formula, functional, remark, "Zr-rich formation energy for charge state q = 0, with cobalt supplied from its hcp metal [eV]", "Se-rich formation energy for charge state q = 0, with cobalt supplied from its hcp metal [eV]"
Co_Zr in free-standing monolayer 1T-ZrSe2, rev-vdW-DF2, "depends on the cell's size; a carrier spreads over the cell; a lower bound, as the guest's own compounds aren't counted; not checked against measurements", 4.37, 0.47